First-principles data

Q: What does HSE06 on r²SCAN geometries give for an O atom (bonded to 2 In and 1 Ga at 1.83 to 2.13 Å) in non-crystalline In-Ga oxide of metal composition In:Ga = 1:1 (defect-free quenched configuration #2) (remark: such values missed their lab check; a learned potential made the glass)?
A: The C_Q(¹⁷O) is 5.77 MHz.

Q: What does r2SCAN meta-GGA give for an O atom (bonded to 2 In and 1 Ga; 3.16 Å from the defect) at an O vacancy (charge +2; the missing O was bonded to 2 In, 1 Ga and 1 Zn; nearest metals In at 2.3 Å, In at 2.3 Å, Zn at 2.5 Å, Ga at 2.9 Å and Ga at 3.2 Å) in amorphous InGaZnO4 (remark: such values missed their lab check; a learned potential made the glass)?
A: The C_Q(¹⁷O) is 5.18 MHz and the asymmetry parameter of the nuclear quadrupole interaction is 0.43.

Task: estimate the HSE06 on r²SCAN geometries result for an O atom (bonded to 2 In and 1 Zn; 3.35 Å from the defect) at an O vacancy (charge 0; the missing O was bonded to 1 In, 1 Ga and 1 Zn; nearest metals Ga at 1.5 Å, In at 1.9 Å, Zn at 2.5 Å, Ga at 3.4 Å and Zn at 3.5 Å) in amorphous 2:1:1 indium-gallium-zinc oxide (remark: such values missed their lab check; a learned potential made the glass).
Answer: C_Q(¹⁷O) 5.28 MHz

Task: estimate the r2SCAN meta-GGA result for an O atom (bonded to 2 In, 1 Ga and 1 Zn; 2.66 Å from the defect) at interstitial H (charge -1; as a hydroxyl; nearest metals Ga at 2.4 Å, Zn at 2.6 Å, Zn at 2.6 Å, In at 2.8 Å and Ga at 2.9 Å) in amorphous 2:2:1 indium-gallium-zinc oxide (remark: such values missed their lab check; a learned potential made the glass; it may ionize in a larger cell; metals trap two of the electrons, and in HSE06 such forms are almost never as stable as charge +1).
Answer: C_Q(¹⁷O) 1.79 MHz and asymmetry parameter of the nuclear quadrupole interaction 0.51

Task: estimate the HSE06 on r²SCAN geometries result for an O atom (bonded to 4 Zn at 1.98 to 2.14 Å) in amorphous In-Zn oxide (In:Zn = 1:3) (defect-free, quenched sample 1) (remark: such values missed their lab check; a learned potential made the glass).
Answer: C_Q(¹⁷O) -1.91 MHz

Q: What does r2SCAN meta-GGA give for an O atom (bonded to 4 In at 2.09 to 2.46 Å) in amorphous In-Ga-Zn oxide (In:Ga:Zn = 4:1:1) (defect-free, quenched sample 3) (remark: such values missed their lab check; a learned potential made the glass)?
A: The C_Q(¹⁷O) is 3.66 MHz and the asymmetry parameter of the nuclear quadrupole interaction is 0.45.

Task: estimate the LAK on r²SCAN geometries result for an O atom (bonded to 1 Ga and 2 Zn; to 1 Ga and 3 Zn without the defect; 2.83 Å from the defect) at an O vacancy holding two H (charge 0; as two H on metals; the missing O was bonded to 1 In, 1 Ga and 2 Zn; nearest metals Zn at 2.0 Å, Zn at 2.0 Å, Ga at 2.5 Å, In at 2.8 Å and Zn at 3.1 Å) in amorphous 2:1:2 indium-gallium-zinc oxide (remark: such values missed their lab check; a learned potential made the glass; includes a lasting rearrangement of the glass; the sign means little, as η is near 1).
Answer: C_Q(¹⁷O) -4.63 MHz

Task: estimate the r2SCAN meta-GGA result for an O atom (bonded to 2 In and 2 Zn; 2.91 Å from the defect) at interstitial H (charge -1; as H on metal; nearest metals Zn at 1.7 Å, Zn at 1.7 Å, Ga at 2.8 Å, Zn at 3.0 Å and In at 3.1 Å) in amorphous In-Ga-Zn oxide (In:Ga:Zn = 5:1:6) (remark: such values missed their lab check; a learned potential made the glass; usually not the lowest form at this charge).
Answer: C_Q(¹⁷O) 2.27 MHz and asymmetry parameter of the nuclear quadrupole interaction 0.72

Q: What does r2SCAN meta-GGA give for an O atom (bonded to 4 In; 3.71 Å from the defect) at interstitial H (charge +1; as a hydroxyl; nearest metals In at 2.4 Å, In at 2.7 Å, In at 2.8 Å, In at 2.9 Å and In at 3.3 Å) in non-crystalline In-Zn oxide of metal composition In:Zn = 2:1 (remark: such values missed their lab check; a learned potential made the glass)?
A: The C_Q(¹⁷O) is -2.87 MHz and the asymmetry parameter of the nuclear quadrupole interaction is 0.27.

Q: What does LAK on r²SCAN geometries give for an O atom (bonded to 3 Zn at 1.83 to 1.96 Å) in amorphous 1:3:6 indium-gallium-zinc oxide (defect-free quenched configuration #1) (remark: such values missed their lab check; a learned potential made the glass)?
A: The C_Q(¹⁷O) is 4.12 MHz.

Task: estimate the HSE06 on r²SCAN geometries result for an O atom (bonded to 3 In and 1 Ga; 2.93 Å from the defect) at an O vacancy holding one H (charge +1; as H on metal; the missing O was bonded to 3 In and 1 Ga; nearest metals Ga at 2.0 Å, In at 2.3 Å, In at 2.4 Å, In at 2.5 Å and In at 2.9 Å) in amorphous 3:1:1 indium-gallium-zinc oxide (remark: such values missed their lab check; a learned potential made the glass).
Answer: C_Q(¹⁷O) 2.62 MHz

Task: estimate the HSE06 on r²SCAN geometries result for an O atom (bonded to 2 In and 1 Zn at 1.93 to 2.14 Å) in amorphous 3:1:2 indium-gallium-zinc oxide (defect-free quenched configuration #3) (remark: such values missed their lab check; a learned potential made the glass).
Answer: C_Q(¹⁷O) 3.14 MHz

Task: estimate the LAK on r²SCAN geometries result for an O atom (bonded to 2 In and 2 Zn at 1.98 to 2.18 Å) in non-crystalline In-Zn oxide of metal composition In:Zn = 1:1 (defect-free quenched configuration #3) (remark: such values missed their lab check; a learned potential made the glass).
Answer: C_Q(¹⁷O) 3.34 MHz

Q: What does LAK on r²SCAN geometries give for an O atom (bonded to 2 Ga and 2 Zn; 3.64 Å from the defect) at an O vacancy holding one H (charge -1; as H on metal; the missing O was bonded to 1 In and 2 Zn; nearest metals Zn at 1.6 Å, Zn at 1.9 Å, In at 2.0 Å, Zn at 3.0 Å and Zn at 3.1 Å) in amorphous 1:1:2 indium-gallium-zinc oxide (remark: such values missed their lab check; a learned potential made the glass; it may ionize in a larger cell; metals trap two of the electrons, and in HSE06 such forms are almost never as stable as charge +1)?
A: The C_Q(¹⁷O) is 4.75 MHz.

Q: What does HSE06 on r²SCAN geometries give for an O atom (bonded to 1 In, 1 Ga and 2 Zn at 1.84 to 2.21 Å) in amorphous 4:2:3 indium-gallium-zinc oxide (defect-free quenched configuration #1) (remark: such values missed their lab check; a learned potential made the glass)?
A: The C_Q(¹⁷O) is -2.06 MHz.

Task: estimate the r2SCAN meta-GGA result for an O atom (bonded to 4 In; 3.88 Å from the defect) at an O vacancy (charge +2; the missing O was bonded to 3 In; nearest metals In at 2.4 Å, In at 2.6 Å, In at 2.8 Å, In at 3.8 Å and In at 3.9 Å) in amorphous In2O3 (remark: such values missed their lab check; a learned potential made the glass).
Answer: C_Q(¹⁷O) 2.27 MHz and asymmetry parameter of the nuclear quadrupole interaction 0.12

Q: What does r2SCAN meta-GGA give for an O atom (bonded to 2 Ga and 1 Zn; 3.94 Å from the defect) at an O vacancy holding one H (charge +1; as H on metal; the missing O was bonded to 1 In, 1 Ga and 1 Zn; nearest metals Ga at 1.7 Å, Zn at 1.9 Å, In at 2.9 Å, Zn at 3.5 Å and Ga at 3.5 Å) in amorphous 1:2:1 indium-gallium-zinc oxide (remark: such values missed their lab check; a learned potential made the glass; includes a lasting rearrangement of the glass)?
A: The C_Q(¹⁷O) is 4.40 MHz and the asymmetry parameter of the nuclear quadrupole interaction is 0.30.

Task: estimate the r²SCAN with semicore states result for an O atom (bonded to 1 In and 2 Ga at 1.82 to 2.25 Å) in amorphous In-Ga-Zn oxide (In:Ga:Zn = 2:3:1) (defect-free, quenched sample 2) (remark: such values missed their lab check; a learned potential made the glass).
Answer: C_Q(¹⁷O) 6.30 MHz

Q: What does LAK on r²SCAN geometries give for an O atom (bonded to 4 In; 3.93 Å from the defect) at an O vacancy (charge 0; the missing O was bonded to 4 In; nearest metals In at 2.0 Å, In at 2.1 Å, In at 2.3 Å, In at 2.4 Å and In at 3.5 Å) in amorphous In-Zn oxide (In:Zn = 5:1) (remark: such values missed their lab check; a learned potential made the glass; it may ionize in a larger cell)?
A: The C_Q(¹⁷O) is 2.57 MHz.

Q: What does LAK on r²SCAN geometries give for an O atom (bonded to 1 Ga and 2 Zn at 1.79 to 1.96 Å) in amorphous 1:1:4 indium-gallium-zinc oxide (defect-free quenched configuration #3) (remark: such values missed their lab check; a learned potential made the glass)?
A: The C_Q(¹⁷O) is 3.94 MHz.

Task: estimate the HSE06 on r²SCAN geometries result for an O atom (bonded to 2 Ga and 1 Zn; 2.13 Å from the defect) at interstitial H (charge +1; as a hydroxyl; nearest metals Ga at 2.3 Å, Zn at 2.5 Å, Ga at 2.5 Å, Ga at 2.5 Å and Zn at 2.8 Å) in amorphous 1:4:1 indium-gallium-zinc oxide (remark: such values missed their lab check; a learned potential made the glass).
Answer: C_Q(¹⁷O) 4.83 MHz

Task: estimate the HSE06 on r²SCAN geometries result for an O atom (bonded to 2 Ga; 3.07 Å from the defect) at an O vacancy holding one H (charge +1; as H on metal; the missing O was bonded to 4 Ga; nearest metals Ga at 1.8 Å, Ga at 2.1 Å, Ga at 2.2 Å, Ga at 2.3 Å and Ga at 3.4 Å) in am-Ga$_2$O$_3$ (remark: such values missed their lab check; a learned potential made the glass).
Answer: C_Q(¹⁷O) 4.92 MHz

Task: estimate the r2SCAN meta-GGA result for an O atom (bonded to 4 Zn; 3.03 Å from the defect) at interstitial H (charge -1; as H on metal; nearest metals Zn at 1.6 Å, Zn at 1.9 Å, Zn at 2.4 Å, Zn at 2.4 Å and Zn at 2.9 Å) in non-crystalline In-Zn oxide of metal composition In:Zn = 1:5 (remark: such values missed their lab check; a learned potential made the glass; usually not the lowest form at this charge).
Answer: C_Q(¹⁷O) -3.04 MHz and asymmetry parameter of the nuclear quadrupole interaction 0.58

Q: What does HSE06 on r²SCAN geometries give for an O atom (bonded to 3 Ga; to 2 Ga and 1 Zn without the defect; 3.54 Å from the defect) at interstitial H (charge +1; as a hydroxyl; nearest metals Ga at 2.3 Å, Ga at 2.4 Å, Ga at 2.5 Å, Ga at 2.5 Å and Ga at 3.1 Å) in non-crystalline Ga-Zn oxide of metal composition Ga:Zn = 5:1 (remark: such values missed their lab check; a learned potential made the glass)?
A: The C_Q(¹⁷O) is 4.91 MHz.

Q: What does LAK on r²SCAN geometries give for an O atom (bonded to 1 Ga and 2 Zn; to 1 Ga and 3 Zn without the defect; 2.95 Å from the defect) at an O vacancy holding one H (charge +1; as H on metal; the missing O was bonded to 2 Ga and 1 Zn; nearest metals Zn at 1.9 Å, Ga at 2.1 Å, Ga at 2.2 Å, Ga at 3.2 Å and Zn at 3.2 Å) in non-crystalline Ga-Zn oxide of metal composition Ga:Zn = 1:1 (remark: such values missed their lab check; a learned potential made the glass)?
A: The C_Q(¹⁷O) is 4.11 MHz.